Calculated properties

beta-Si₃N₄, v_N-v_Si associate, on N bonded to 3 Si at 1.73 Å on average, magnetization 0 μB per cell at charge -1 and 1 μB per cell at charge -2, not the lowest-energy form at charge -1 by r²SCAN (remark: a lower electronic state was found; one charge is never the lowest (negative U); such values missed their lab check) => luminescence band width at 0 K for capture of an electron by the defect with charge -1 0.42 eV
diamond cubic Si in Fd-3m, Co on Si's site, net spin 2 μB at charge -1 and 3 μB at charge -2 by HSE06 (remark: such values missed their lab check) => emission linewidth at 0 K for hole capture by the -2 charge state 0.11 eV
monoclinic HfO₂ in P2₁/c, Nb_Hf center, net spin moment: 0 μB for charge +1, 1 μB for charge 0 by HISS (remark: such values missed their lab check) => luminescence band width at 0 K for capture of an electron by the defect with charge +1 0.61 eV
4H-SiC, Os_Si center, at a cubic (k) Si lattice site, total spin moment 2 μB in the +2 charge state and 1 μB in the +1 charge state by HISS (remark: such values missed their lab check) => luminescence band width at 0 K for capture of an electron by the defect with charge +2 0.37 eV